Calculations on a film of Na2S5 (110) on WSe2 (0001) with r2SCAN+rVV10 yield a work of separation of 0.197 J/m², a shortest distance across of 3.03 Å and an interface dipole of -0.192 eV.